Crystal  Space group  Case  Theory  Remark  Result
alpha-quartz silica  #154  As–H defect pair (As<sub>Si</sub>–H<sub>i</sub>), charge +1, spin 1/2, about C1 symmetry, nucleus: O with 1 Si at 1.66 Å and 1 As at 1.71 Å, 1.71 Å from the atom with the most spin  HSE06 hybrid DFT  this charge is never the stable one  net p-electron spin within the atom's projector augmented-wave sphere 0.092 electrons
CH<sub>3</sub>OH on Ru(10-15) with preadsorbed ethylbenzene (1.8 molecules/nm²)  -  1.69 nm² cell, PhEt: ethylbenzene  optB88-vdW//rev-vdW-DF2  the same calculation in rev-vdW-DF2 missed its lab check on clean surfaces  chemisorption or physisorption energy (negative if bound) -0.71 eV
amorphous InGaZnO4 of low density (4.75 g/cm³)  -  O atom (bonded to 2 Ga and 1 Zn; 2.70 Å from the defect) at interstitial H (charge -1; as H on metal; nearest metals Ga at 1.6 Å, Ga at 2.0 Å, Ga at 2.8 Å, Zn at 3.3 Å and In at 3.4 Å)  HSE06 on r²SCAN geometries  such values missed their lab check; a learned potential made the glass; usually not the lowest form at this charge  electric quadrupole coupling constant C_Q of the O-17 nucleus 4.59 MHz
amorphous HfO2 with 6.7 OH per nm²  -  reaction O-H* + SiPh(OMe)3 → O-SiPh(OMe)2* + MeOH (SiPh(OMe)3 = trimethoxy(phenyl)silane), 1.19 nm² cell, gas at 10 Pa  transition-state theory on rev-vdW-DF2//r²SCAN+rVV10  this method missed its lab check on sticking probabilities; one patch of a glass that a learned potential made; the saddle covers only part of the step  log10(k_−1/s⁻¹) for the reverse step at 250 °C 8.3; log10 of the reactive sticking coefficient at 250 °C -2.5